{"compound": "YScAl4", "space_group": "F-43m", "method": "r²SCAN", "reflectance (450 nm) [%]": 55, "reflectance (550 nm) [%]": 63, "reflectance (633 nm) [%]": 63, "reflectance (650 nm) [%]": 62}
{"compound": "Tutton salt Rb2Cu(SO4)2·6H2O", "method": "r²SCAN", "elastic constant (C11) [GPa]": 43.0, "elastic constant (C12) [GPa]": 19.1, "elastic constant (C13) [GPa]": 25.6, "elastic constant (C22) [GPa]": 41.8, "elastic constant (C23) [GPa]": 16.0, "elastic constant (C33) [GPa]": 39.5}
{"compound": "InS2Se2Ta2", "space_group": "Imm2", "method": "r²SCAN", "elastic constant (C11) [GPa]": 152, "elastic constant (C12) [GPa]": 13.8, "elastic constant (C13) [GPa]": 42.7, "elastic constant (C22) [GPa]": 65.1, "elastic constant (C23) [GPa]": 7.4, "elastic constant (C33) [GPa]": 147}
{"compound": "F5FeTl2", "space_group": "P4/mmm", "method": "r2SCAN+U", "magnetic moment [μB per atom]": 0.00}
{"compound": "Ca2O6TiV", "space_group": "P21/c", "method": "r2SCAN+U", "electrons per atom (filled shells, Ti 3d)": 1.9, "band centre from the valence band top (filled shells, Ti 3d) [eV]": -4.53, "electrons per atom (filled shells, V 3d)": 2.9, "band centre from the valence band top (filled shells, V 3d) [eV]": -3.83, "electrons per atom (filled shells, O 2p)": 5.1, "band centre from the valence band top (filled shells, O 2p) [eV]": -3.60}
{"compound": "AlCr2Na3Se6", "space_group": "C2/m", "method": "r²SCAN", "quadrupole coupling size (Cr) [MHz]": 2.17, "highest NQR line (Cr) [MHz]": 1.08}
{"compound": "Sr2Cu(PO4)2", "space_group": "C2/m", "method": "r2SCAN+U", "nearest neighbours (P–O) [Å]": 1.52, "nearest neighbours (Cu–O) [Å]": 1.94, "nearest neighbours (Sr–O) [Å]": 2.47}
{"compound": "As2Se3SiY6", "space_group": "C2/m", "method": "r²SCAN", "unscreened plasma energy of free electrons [eV]": 4.12, "least unscreened plasma energy over polarisations [eV]": 3.93, "lowest plasmon [eV]": 16.56, "sunlight absorbed by an opaque piece [%]": 62, "daylight through a 10 nm film [%]": 55, "width of hyperbolic range [eV]": 0.00}
{"compound": "TiW4Zr", "space_group": "F-43m", "method": "r²SCAN", "plasma frequency [eV]": 4.66, "rms Fermi velocity [×10⁵ m/s]": 6.33, "resistivity times mean free path [×10⁻¹⁶ Ω m²]": 15.8}
{"compound": "AgPb5Br12", "space_group": "C2/m", "method": "r2SCAN+rVV10", "mean Bader basin volume (Ag) [Å³]": 18.5, "mean Bader basin volume (Pb) [Å³]": 25.5, "mean Bader basin volume (Br) [Å³]": 38.2}
{"compound": "Sc7Au2S2", "space_group": "Imm2", "method": "r²SCAN", "plasma frequency [eV]": 2.22, "rms Fermi velocity [×10⁵ m/s]": 2.59, "resistivity times mean free path [×10⁻¹⁶ Ω m²]": 27.5, "lowest plasma frequency [eV]": 1.11, "highest plasma frequency [eV]": 3.44, "resistivity times mean free path along best axis [×10⁻¹⁶ Ω m²]": 12.0}
{"compound": "C24H22N4O6", "space_group": "P-1", "method": "r2SCAN+rVV10 shifted to the HSE06 gap", "computed onset above band gap [eV]": 0.10, "onset of direct absorption at 10 per μm [eV]": 3.18, "direct absorption at 589 nm [per μm]": 0.00, "efficiency of an ideal solar cell 0.5 μm thick by direct absorption [%]": 6.2}
{"compound": "C2ClLa2", "space_group": "C2/c", "method": "r²SCAN", "states at the Fermi level per eV per atom of its element (La 5d)": 0.31, "states at the Fermi level per eV per atom of its element (La 4f)": 0.072, "states at the Fermi level per eV per atom of its element (C 2p)": 0.21, "states at the Fermi level per eV per atom of its element (Cl 3p)": 0.011}
{"compound": "Bi2MnTiO6", "space_group": "R3", "method": "r2SCAN+U", "field gradient Vzz (Mn) [×10²¹ V/m²]": 3.19, "field gradient's asymmetry (Mn)": 0.00, "quadrupole coupling size (Mn) [MHz]": 25.4, "highest NQR line (Mn) [MHz]": 7.63, "field gradient Vzz (Ti) [×10²¹ V/m²]": 2.86, "field gradient's asymmetry (Ti)": 0.00}
{"compound": "LiO2Yb", "space_group": "I41/amd", "method": "r²SCAN", "quadrupole coupling size (O) [MHz]": 1.30, "highest NQR line (O) [MHz]": 0.380}
{"compound": "Mo3Ta2", "space_group": "P4/mmm", "method": "r²SCAN", "resistivity times mean free path along worst axis [×10⁻¹⁶ Ω m²]": 9.70}